an isolated pair of neutral Al and Co atoms, lowest electronic state found, spin-unrestricted by scalar-relativistic PBE0 (remark: unlike r2SCAN's) → Nα − Nβ at R = 1.3 Å 2
helium–strontium neutral-atom pair in isolation, lowest electronic state found, spin-unrestricted by scalar-relativistic CCSD(T) (remark: unlike r2SCAN's) → Nα − Nβ at R = 0.5 Å 0.00
oxygen–technetium neutral-atom pair in isolation, lowest electronic state found, spin-unrestricted by scalar-relativistic r2SCAN → Nα − Nβ at R = 0.45 Å 1, Nα − Nβ at R = 0.5 Å 1, Nα − Nβ at R = 0.6 Å 1, Nα − Nβ at R = 0.7 Å 1, Nα − Nβ at R = 0.8 Å 1, Nα − Nβ at R = 0.9 Å 1
helium–titanium neutral-atom pair in isolation, lowest electronic state found, spin-unrestricted by scalar-relativistic CCSD(T) (remark: unlike r2SCAN's) → Nα − Nβ at R = 1.4 Å 2, Nα − Nβ at R = 1.5 Å 2, Nα − Nβ at R = 1.6 Å 2, Nα − Nβ at R = 1.8 Å 2, Nα − Nβ at R = 2 Å 2, Nα − Nβ at R = 2.2 Å 2
magnesium–barium neutral-atom pair in isolation, lowest electronic state found, spin-unrestricted by scalar-relativistic r2SCAN → Nα − Nβ at R = 2.2 Å 2, Nα − Nβ at R = 2.4 Å 2, Nα − Nβ at R = 2.6 Å 2, Nα − Nβ at R = 2.8 Å 2, Nα − Nβ at R = 3 Å 2, Nα − Nβ at R = 3.25 Å 2
an isolated pair of neutral V and Os atoms, lowest electronic state found, spin-unrestricted by scalar-relativistic r2SCAN → Nα − Nβ at R = 0.3 Å 5, Nα − Nβ at R = 0.35 Å 5, Nα − Nβ at R = 0.4 Å 1, Nα − Nβ at R = 0.45 Å 3, Nα − Nβ at R = 0.5 Å 3, Nα − Nβ at R = 0.6 Å 3
krypton–tin neutral-atom pair in isolation, lowest electronic state found, spin-unrestricted by scalar-relativistic ωB97M-V (remark: unlike r2SCAN's) → Nα − Nβ at R = 0.6 Å 2
aluminum–molybdenum neutral-atom pair in isolation, lowest electronic state found, spin-unrestricted by scalar-relativistic LDA (remark: unlike r2SCAN's) → Nα − Nβ at R = 1.2 Å 1